Simulation summary

| Compound | Space group | Case | Functional | Cell volume per atom [Å³ per atom] |
|---|---|---|---|---|
| Hg2Cd2Se3Te | Pm | -1.5% biaxial strain in the (100) plane | PET-OMAD-S+D3(BJ) (machine-learned potential) | 28.4 |